Calculated properties

MACE-MPA-0+D3(BJ) (machine-learned potential) run on LiCN4H2O [P-1], 2D form, 1 monolayer finished: enthalpy of formation = -0.49 eV/atom
DFT (PBEsol) run on intermetallic ZrSc5Fe4Cu2 [I4/mmm] finished: enthalpy of formation = -0.20 eV/atom